r²SCAN+rVV10 with HSE06 band edges run on Pd (111) contact to 1L-MoSSe (Se side down) (remark: this method failed a lab check: a barrier's change between two contacts, against spectra) finished: Φ_Bn = 1.14 eV, Φ_Bp = 0.806 eV
r²SCAN+rVV10 with HSE06 band edges run on Fm-3m CaS (100)/P63/mmc CuAlO2 (10-10) interface finished: valence band offset (CaS relative to CuAlO2) = 0.800 eV, conduction band offset (CaS relative to CuAlO2) = 0.692 eV
r²SCAN+rVV10 run on Cmc21 Si2N2O (110)/Fd-3m Si (110) interface, lattice match 2 finished: work of interfacial separation = 1.72 J m⁻², shortest interatomic distance across the interface = 1.77 angstrom, interface dipole (ID) = -0.181 eV
r²SCAN+rVV10 run on Fm-3m Au (111)/P63/m Sr3GaN3 (0001) interface finished: shortest interatomic distance across the interface = 2.39 angstrom, interface dipole (ID) = 2.63 eV
DFT (r2SCAN) run on tungsten carbide [I41md], partner: Ni(001) finished: r2SCAN work of adhesion to Ni(001) = 4.86 J m⁻²
r²SCAN+rVV10 with HSE06 band edges run on Fm-3m LiCl (100)/I-42m Zr3GeO8 (001) interface finished: valence band offset (LiCl relative to Zr3GeO8) = 0.119 eV, conduction band offset (LiCl relative to Zr3GeO8) = 2.30 eV
r²SCAN+rVV10 run on Pnma PdSi (011)/Ia-3 Dy2O3 (110) interface finished: shortest interatomic distance across the interface = 1.70 angstrom, interface dipole (ID) = 2.82 eV
r²SCAN+rVV10 with HSE06 band edges run on Fm-3m NaCl(100) on R-3m LiCoO2(10-14) finished: valence band offset (NaCl relative to LiCoO2) = -2.09 eV, conduction band offset (NaCl relative to LiCoO2) = 0.343 eV
r²SCAN+rVV10 with HSE06 band edges run on Cd (0001) contact to 1L-PdSe2 (remark: this method failed a lab check: a barrier's change between two contacts, against spectra) finished: Φ_Bn = 0.593 eV, Φ_Bp = 1.65 eV
r²SCAN+rVV10 run on Fm-3m AgBr (100)/Pm-3m SrTiO3 (100) interface finished: work of interfacial separation = 0.912 J m⁻², shortest interatomic distance across the interface = 2.35 angstrom, interface dipole (ID) = 2.23 eV
HSE06 with spin–orbit coupling run on AlxGa1−xN (x = 0.625)/AlxGa1−xN (x = 0.75) interface grown on AlN(10−10) (remark: this method failed a lab check: barrier for holes) finished: valence band offset (Al0.625Ga0.375N relative to Al0.75Ga0.25N) = 0.129 eV
hybrid DFT (HSE06) run on SrCdPF [P4/nmm] (remark: or more) finished: HSE06 hole effective mass along the heaviest direction = 50 m₀